Computed values

HfNb3Re2B4 (Amm2), (122) surface by r2SCAN meta-GGA -> surface energy γ 3.14 J m⁻²
K2BaHfW2O9 (P3m1), (02-21) surface by r2SCAN meta-GGA -> surface energy γ 1.24 J m⁻²
barium yttrium sulfide (BaYS₂) (R3̄m), (101̄7) surface by DFT (PBEsol) -> surface energy γ 0.72 J m⁻²
NbO(AsO4) (P4/n), (001) surface by r²SCAN+rVV10 -> surface energy γ 0.59 J m⁻²
intermetallic Pd₃Cu₂Au₄Sn (Pmmm), (115) surface by r²SCAN+rVV10 -> surface energy γ 1.42 J m⁻²
Cs₂LiAlAsP (Pbam), (010) surface by r²SCAN+rVV10 -> surface energy γ 0.16 J m⁻²
B₃₇N₃₅ (P1), (100) surface by r2SCAN meta-GGA (remark: may be polar) -> surface energy γ 1.50 J m⁻²
YZrWOs3 (P63mc), (20-21) surface by r2SCAN meta-GGA -> surface energy γ 2.56 J m⁻²
indium gallium antimonide (InGa₃Sb₄) (P4̄3m), (331) surface by r²SCAN+rVV10 (remark: may be polar) -> surface energy γ 0.76 J m⁻²
titanium molybdenum nitride (Ti₇MoN₈) (Fm3̄m), (100) surface by r2SCAN meta-GGA -> surface energy γ 1.42 J m⁻²
TaW2Co2NiB3 (P21/c), (012) surface, no spin by r2SCAN meta-GGA -> surface energy γ 3.54 J m⁻²
beta-silver aluminium oxide, (110) surface by r2SCAN meta-GGA (remark: may be polar) -> surface energy γ 1.17 J m⁻²
Na₅WSbSe₈ (C2), (021) surface by r²SCAN+rVV10 -> surface energy γ 0.26 J m⁻²
intermetallic LaMgPd (P6̄2m), (101̄0) surface by r2SCAN meta-GGA -> surface energy γ 0.97 J m⁻²
Ni5Pd3 (R-3m), (01-12) surface by r2SCAN meta-GGA -> surface energy γ 1.59 J m⁻²
InGaN2 (P-4m2), (100) surface by r2SCAN meta-GGA -> surface energy γ 1.74 J m⁻²
titanium tantalum nitride (Ti₂TaN₃) (P6₃/mmc), (101̄8) surface by r2SCAN meta-GGA -> surface energy γ 2.54 J m⁻²
Cr3Si-type Mo₃Al, (221) surface by DFT (PBEsol) -> surface energy γ 3.34 J m⁻²
LiGeB₆ (Cmce), (110) surface by r2SCAN meta-GGA -> surface energy γ 2.39 J m⁻²
magnesium cadmium zinc oxide (MgCdZn₃O₅) (Pna2₁), (110) surface by r2SCAN meta-GGA -> surface energy γ 1.14 J m⁻²
beryllium nickel aluminum oxide (BeNiAl₄O₈) (R3̄m), (011̄2) surface by r²SCAN+U (remark: may be polar) -> surface energy γ 1.83 J m⁻²
ZrReN3 (Cmcm), (130) surface by r2SCAN meta-GGA -> surface energy γ 1.42 J m⁻²
lanthanum oxide (La₃O₄) (R3̄m), (011̄5) surface by r2SCAN meta-GGA -> surface energy γ 0.68 J m⁻²
intermetallic Mg₂Cu₃Be (P4₃32), (211) surface by r2SCAN meta-GGA -> surface energy γ 1.58 J m⁻²